{"formula": "H transfer to the surface (SiH2I2* → SiHI2* + H*) on the Si-terminated (112) slab of tetragonal MoSi2 with a preadsorbed F layer of 14.5 atoms nm⁻²", "case": "1.24 nm² cell", "xc": "rev-vdW-DF2", "remark": "this method missed its lab check on clean surfaces' barriers; the layer has a lower arrangement that the search missed; the surface itself rearranges; the layer rearranges into a higher form than its reference, and a lower one may exist; may include a further rebuilding of the surface; the clean surface was searched harder than the layer; it binds differently on the clean surface", "ΔΔE_TS (covered − clean, each vs. gas phase) [eV]": 1.27}